Computed values

With harmonic transition-state theory on rev-vdW-DF2, we obtain for the reaction AlFI3* → AlFI2* + I* on Al-terminated D023-ZrAl3(110) (remark: this method missed its lab check on barriers) a log10 k_f(200 °C) in s⁻¹ of 8.6, a log10 k_f(300 °C) in s⁻¹ of 9.3, a log10 k_f(400 °C) in s⁻¹ of 9.8 and a log10 of the reverse rate constant in s⁻¹ at 300 °C, per site at unit coverages of -1.6.